Computed values

1. Co interstitial in a-Al$_{2}$O$_{3}$, q = +3, E$_{F}$ = E$_{g}$/2 above the VBM, average of the lowest-energy sites of all cells: r2SCAN+rVV10 on r2SCAN geometries (remark: not checked against measurements; a learned potential made the glass; an electronic state is unsure) heat of solution relative to bulk Co 3.43 eV, solution energy relative to an isolated Co atom -1.46 eV
2. Mn at the (11-23)[1-100] symmetric tilt grain boundary in hcp Ru, one solute atom per 0.83 nm²: RPBE (remark: the same calculation in r2SCAN missed its lab check) segregation energy at the most stable site, relative to a substitutional site in bulk Ru (negative = favorable segregation) -0.40 eV
3. ZnO(s) (P63mc), etch reaction ZnO(s) + 2 HCl(g) + CH3CN(g) → ZnCl2(CH3CN)(g) + H2O(g): rev-vdW-DF2//r2SCAN+rVV10 (remark: only r2SCAN+rVV10 has a lab check's verdict) overall energy of reaction per atom etched -0.66 eV
4. B–O bond scission by H$_{3}$PO$_{4}$(aq) in the B(OH)F-OSi(OH)$_{3}$ cluster model of borosilicate glass, 3 additional explicit water molecules, 1 M etchant, associative mechanism: ωB97M-V/SMD//B3LYP-D4 (remark: this method missed its lab check; in ωB97M-V/SMD it lies below a neighboring minimum, so is no barrier from that side) ΔG‡(TS1) relative to separated reactants (B–O formation + 2 H transfers, 25 °C) 24.6 kJ mol⁻¹
5. m-ZrO$_{2}$, Zr-site Os, total magnetic moment 1 μB for q = -1 and 0 μB for q = -2: HSE (-/2-) defect level above the top of the valence band 4.41 eV, (-/2-) defect level below the bottom of the conduction band 0.88 eV
6. the product complex of the gas-phase protolysis Co(CH2CHCH2)(CO)3 + CH3OH → Co(CH3O)(CO)3 + CH3CHCH2, singlet: PBE0-D3(BJ)//ωB97X-D3(BJ) (remark: not checked against measurements) relative enthalpy at 298 K (vs. separated reactants) 25.1 kJ mol⁻¹
7. amorphous InGaZnO4 of low density (4.75 g/cm³), O atom (bonded to 2 Ga and 1 Zn; 2.50 Å from the defect) at interstitial H (charge -1; as a hydroxyl; nearest metals Zn at 2.5 Å, In at 2.8 Å, Ga at 2.9 Å, In at 2.9 Å and Ga at 3.5 Å): HSE06 on r2SCAN geometries (remark: such values missed their lab check; a learned potential made the glass; it may ionize in a larger cell; metals trap two of the electrons, and in HSE06 such forms are almost never as stable as charge +1; includes a lasting rearrangement of the glass) ¹⁷O quadrupolar coupling constant C_Q 3.53 MHz
8. the gas-phase reaction InH2(OMe) → InH2 + OMe: CCSD(T)//PBE0-D3(BJ) (remark: not checked against measurements) bond strength as the dissociation enthalpy at T = 298 K 332.9 kJ mol⁻¹
9. amorphous In-Ga oxide (In:Ga = 3:1), O atom (bonded to 3 In and 1 Ga at 1.86 to 2.25 Å), defect-free, quenched sample 4: HSE06 on r2SCAN geometries (remark: such values missed their lab check; a learned potential made the glass) ¹⁷O quadrupolar coupling constant C_Q 3.00 MHz
10. BiSbTe3 (P2/m), Ta on Bi's site, an ordered alloy: r2SCAN+rVV10 d$_{NN}$(Ta–Te) at q = +2 2.79 Å, off-center displacement of Ta (charge state +2) 0.20 Å, d$_{NN}$(Ta–Te) at q = +1 2.78 Å, off-center displacement of Ta (charge state +1) 0.19 Å, d$_{NN}$(Ta–Te) at q = 0 2.79 Å, off-center displacement of Ta (charge state 0) 0.16 Å
11. the gas-phase ion-pair formation e⁻ + MnH(CO)5 → Mn(CO)5⁺ + H⁻ + e⁻: B2GP-PLYP-D3(BJ)//ωB97X-D3(BJ) (remark: not checked against measurements) minimum energy thermochemically required for the reaction at 0 K 10.52 eV
12. monoclinic HfO$_{2}$, Hf-site Cu, charge -2, spin 1/2, about C1 symmetry, nucleus: O with 1 Cu at 2.11 Å and 3 Hf at 2.12 to 2.22 Å, 2.11 Å from the atom with the most spin: HSE smallest-magnitude principal value of the ¹⁷O hyperfine tensor -28.4 MHz, intermediate-magnitude principal value of the ¹⁷O hyperfine tensor -28.5 MHz, largest-magnitude principal value of the ¹⁷O hyperfine tensor -63.1 MHz, core contribution to the ¹⁷O Fermi contact term 8.79 MHz
13. amorphous Si3N4 with 4.3 NH2 and 4.3 NH per nm², reaction N-H* + Mo(MeCp)(CO)2(NO) → N-Mo(CO)2(NO)* + MeCpH (Mo(MeCp)(CO)2(NO) = dicarbonyl(methylcyclopentadienyl)(nitrosyl)molybdenum), 1.16 nm² cell, gas at 10 Pa: transition-state theory on rev-vdW-DF2//r2SCAN+rVV10 (remark: this method missed its lab check on sticking probabilities; its edge-sharing tetrahedra may be unusually reactive; one patch of a glass that a learned potential made; the slab has a lower form; with estimated vibrations) common logarithm of the net per-site reaction rate in s⁻¹ at 150 °C, competition from other reactions ignored -10.3, common logarithm of the net per-site reaction rate in s⁻¹ at 250 °C, competition from other reactions ignored -8.8, common logarithm of the net per-site reaction rate in s⁻¹ at 350 °C, competition from other reactions ignored -7.7, common logarithm of the net per-site reaction rate in s⁻¹ at 450 °C, competition from other reactions ignored -7.0
14. hcp Re (31$\bar{4}$2) twin boundary: LAK + Landauer transport (remark: the same calculation in r2SCAN missed its lab check) specific resistance 1.95 fΩ m², ⟨R⟩, average electron reflection probability 67.5 %, area-normalised Landauer conductance, G/A 0.3457 ×10¹⁵ S/m²
15. clean RuAl(110), F atom (bonded to Al and Ru of the surface) of reacted ClF3 (split into Cl (on Al and Ru), F (on Al and Ru) and 2 × F (on Al)), surface coverage 1.00 nm⁻²: r2SCAN on r2SCAN+rVV10 geometries (remark: other products may be lower) atoms-in-molecules (AIM) charge on F in the ground state -0.83 e, final-state partial charge on F from Bader analysis, including the charge of the core hole -0.10 e, change in adsorbate Bader electron population from the ground state to the core-hole state (overestimates electron transfer) 0.32
16. amorphous form of In$_{2}$O$_{3}$, O atom (bonded to 4 In at 2.08 to 2.23 Å), quenched sample no. 1, free of defects: r²SCAN (remark: such values missed their lab check; a learned potential made the glass) ¹⁷O quadrupolar coupling constant C_Q -2.83 MHz, quadrupolar asymmetry 0.33
17. near-interfacial V_O defect containing 2 added F atoms, a-Al$_{2}$O$_{3}$ on a-InGaZn$_{4}$O$_{7}$, in the amorphous Al$_{2}$O$_{3}$, 0.7 Å away from interface 1: HSE (remark: one site in one model) total spin magnetization in charge state 0 0.00 μ_B
18. amorphous In-Ga-Zn oxide (In:Ga:Zn = 10:1:1), O atom (bonded to 3 In and 1 Zn; 2.84 Å from the defect) at interstitial H (charge -1; as a hydroxyl; nearest metals In at 2.6 Å, Ga at 2.7 Å, In at 2.7 Å, In at 3.1 Å and Zn at 3.2 Å): HSE06 on r2SCAN geometries (remark: such values missed their lab check; a learned potential made the glass; metals trap two of the electrons, and in HSE06 such forms are almost never as stable as charge +1; includes a lasting rearrangement of the glass) ¹⁷O quadrupolar coupling constant C_Q -2.16 MHz
19. single gas-phase pair of neutral Ge and Ag atoms, lowest electronic state found, head-on collision, vs. center-of-mass energy: scalar-relativistic Hartree-Fock (remark: not checked against measurements) minimum interatomic separation R$_{min}$ in a collision at 1000 eV 0.632 Å, minimum interatomic separation R$_{min}$ in a collision at 3000 eV 0.4569 Å
20. Rh$_{2}$Si (111) (Pnma, No. 62), outer planes as cut: Rh/Rh/Rh/Rh at depths of 0.0/0.2/0.4/0.5 Å, axes: 5.5 × 3.9 × 7.4 Å: r2SCAN+rVV10//rev-vdW-DF2 (remark: not checked against measurements) electron work function 4.56 eV
21. amorphous oxide with a metal composition of In:Ga:Zn = 2:2:1, Zn atom (bonded to 4 O; 2.22 Å from the defect) at interstitial H (charge -1; as a hydroxyl; nearest metals Zn at 2.2 Å, In at 2.5 Å, In at 2.6 Å, Ga at 2.7 Å and Zn at 2.7 Å): HSE06 on r2SCAN geometries (remark: such values missed their lab check; a learned potential made the glass; metals trap two of the electrons, and in HSE06 such forms are almost never as stable as charge +1; includes a lasting rearrangement of the glass) ⁶⁷Zn quadrupolar coupling constant C_Q -23.7 MHz
22. Si$_{22}$C$_{22}$O$_{33}$H$_{66}$ supercell representing low-k OSG (SiCOH) with one terminal methyl per Si, one H2O molecule, most stable location in one simulation box, center-to-nearest-atom distance in undisturbed glass: 2.72 Å, shortest contact: H···O 2.14 Å: r2SCAN+rVV10 (remark: not checked against measurements; the glass is a bond-switching model) solution energy (relative to the free gas, negative if bound) -0.56 eV, zero-point correction to the dissolution energy 0.07 eV
23. SnS-type SnSe monolayer, at +2% strain along the armchair axis with the other axis held, in a form with the cell's two metals shifted opposite ways, on the polar form's lattice: r²SCAN (remark: not checked against measurements) total energy minus that of the polar form 100.64 meV per 4-atom cell
24. GaN, Ga-site La, uncharged defects, concentration 1×10^20 cm^-3: PBEsol (partly with r2SCAN force constants) + T-matrix and Boltzmann transport (remark: the same calculation in r2SCAN missed its lab check; from a small supercell, whose images affect the defect strongly) mode-averaged phonon scattering rate at 1 THz due solely to defect-induced mass disorder 0.052 ns⁻¹, mode-averaged phonon scattering rate at 1.5 THz due solely to defect-induced mass disorder 0.31 ns⁻¹, mode-averaged phonon scattering rate at 2 THz due solely to defect-induced mass disorder 1.2 ns⁻¹, mode-averaged phonon scattering rate at 3 THz due solely to defect-induced mass disorder 16 ns⁻¹, mode-averaged phonon scattering rate at 4 THz due solely to defect-induced mass disorder 65 ns⁻¹, mode-averaged phonon scattering rate at 6 THz due solely to defect-induced mass disorder 24 ns⁻¹
25. interstitial hydrogen in amorphous indium gallium oxide (In:Ga = 1:5), realization no. 3 of the 180-atom cell: DD-PBE0 (remark: a learned potential made the glass; not checked against measurements) (+1/-1) transition level below the conduction band minimum (most stable site for each charge state, hydride only for charge -1) -0.41 eV, (+1/-1) charge transition level below the conduction band minimum, between the most stable site of each charge state -0.23 eV
26. amorphous In-Ga-Zn oxide (In:Ga:Zn = 5:1:6), In atom (bonded to 6 O at 2.09 to 2.32 Å), defect-free, quenched sample 4: r2SCAN with semicore states (remark: such values missed their lab check, which had only other elements; a learned potential made the glass; the sign means little, as η is near 1) ¹¹⁵In NQCC (C_Q) -98 MHz
27. aqueous [RhCl2(H2O)4]⁺, octahedral, singlet: B3LYP-D4/C-PCM with no outer waters internuclear distance between the most positively charged H and the O bonded to it 0.975 Å, zero-point energy 276.4 kJ mol⁻¹, Rh coordination number 6
28. clean GaN (10$\bar{1}$0), neutral B atom on Ga's site, 1.32 nm² simulation cell: rev-vdW-DF2//r2SCAN+rVV10 (remark: r2SCAN+rVV10 missed its lab check) surface segregation energy from the 6th atomic layer, negative if favorable -1.71 eV, E(layer 2) − E(layer 6) -0.58 eV, segregation energy from the sixth atomic layer to the third atomic layer, negative if favourable -0.07 eV, E$_{seg}$(6→4), negative = favourable -0.08 eV
29. the reaction SiHF3* → SiHF2* + F* on Ru/Si-terminated CsCl-type RuSi(110): RPBE//rev-vdW-DF2 (remark: the barrier may be too low, as DFT didn't follow the whole path; it probably has a faster way to split; DFT didn't follow the whole path) transition-state energy referenced to the vapour-phase reactant 1.46 eV
30. W (110), bare, reaction MoCl5 → MoCl4* + Cl* at a full inhibitor layer of aniline (bound by aniline → C6H6N* + ½ H2; 2.0 per nm²), 1.48 nm² periodic slab model: rev-vdW-DF2//r2SCAN+rVV10 (remark: not checked against measurements; an unconfirmed saddle; its electronic state is in doubt; other bonds change too) apparent barrier (transition state vs. separated reactants) -4.47 eV, increase in TS energy caused by the inhibitor, relative to the uninhibited surface, each at its best site 1.67 eV
31. α-quartz SiO$_{2}$ (P3$_{2}$21, No. 154), Ir interstitial, total magnetic moment 2 μB for q = +1 and 1 μB for q = 0, metastable configuration at q = +1: r²SCAN (remark: such values missed their lab check) lattice relaxation energy in charge state +1, starting from the relaxed structure of charge state 0 1.60 eV, S$_{HR}$ in charge state +1, from the geometry of charge state 0 65, effective phonon energy ħΩ in charge state +1, along the +1/0 configuration coordinate 20 meV, lattice relaxation energy in charge state 0, starting from the relaxed structure of charge state +1 1.97 eV, S$_{HR}$ in charge state 0, from the geometry of charge state +1 78, effective phonon energy ħΩ in charge state 0, along the +1/0 configuration coordinate 22 meV
32. an adatom of F on free-standing monolayer 2H-MoTe2: HSE (remark: such sites, shapes and spins missed their lab check) net spin polarization N_↑ − N_↓ in the +1 charge state 0.0 μ_B, minimum F–Te distance for defect charge +1 1.93 Å, z(F) − z(outer atomic plane), charge state q = +1 1.52 Å, net atomic charge of F from Bader analysis, charge state +1 -0.69 e, net spin polarization N_↑ − N_↓ in the 0 charge state 1 μ_B, minimum F–Te distance for defect charge 0 2.05 Å